Simulation summary

* CsRbAs$_2$F$_8$ (space group No. 5): PBEsol average distance from Cs to its 10 nearest neighbors 3.215 angstrom, average distance from Rb to its 10 nearest neighbors 3.117 angstrom
* SrAg2S2 (space group P-3m1): HSE06 computed energy gap 1.9 eV
* ZrPtGe (space group No. 216), -3% biaxial strain parallel to (001): PBEsol computed E$_g$^dir 1.746 eV
* SnZn$_4$Se$_5$ (space group No. 44), -0.5% biaxial strain parallel to (001): HSE06 computed energy gap 1.4 eV
* KCdAs (space group No. 129): PBEsol (remark: without LO-TO splitting) top zone-centre optical mode 176 cm^-1
* Na$_2$CdSnBr$_6$ (space group No. 146): AM05 harmonic mean of the directional hole effective masses 1.450 m_0
* Pt$_2$B (space group No. 194): PBEsol density of states within about 0.2 eV of the Fermi energy 0.580 states/eV per atom
* Sr2Al3Ge (space group R-3m): r²SCAN density 3.970 g cm⁻³, average nearest-neighbor distance ⟨d$_{NN}$⟩ 3.028 angstrom, lattice constant a 5.689 angstrom, length of lattice vector c 14.72 angstrom, mean distance between the germanium site and the 6 closest atoms 2.952 angstrom